Computed values

1. VHfN₂ (space group P3̄m1): PET-OMat-S (machine-learned potential) bulk modulus 233 GPa